Computed values

HSE06 hybrid DFT run on BeHg₃Te₃S (R3m) finished: calculated smallest direct gap = 0.969 eV, hole mass (harmonic mean over directions) = 0.188 m_e